compound & symmetry & theory & compression modulus [GPa] \\
\hline
Mg4Te3S & P-43m & r2SCAN+rVV10 & 43 \\
PtInGe & F$\bar{4}$3m & DFT (r2SCAN) & 117 \\